Simulation summary

[HSE06] ZnInGaO4 (R3m), vanadium (V, which isn't a vacancy) on In's site (remark: this method missed its lab check): maximum stable charge state, q_max = 2 e, lowest stable charge state = 0.00 e
[ωB97M-V//r²SCAN+rVV10] amorphous SiO2 with 4.1×10¹⁴ OH/cm², reaction O-H* + SiH2(NEt2)2 → O-SiH(NEt2)2* + H2 (SiH2(NEt2)2 = bis(diethylamino)silane), A = 1.45 nm² per cell (remark: r2SCAN+rVV10 missed its lab check on barriers; one patch of a glass that a learned potential made; the slab has a lower form): E_TS relative to the separated reactants = 0.34 eV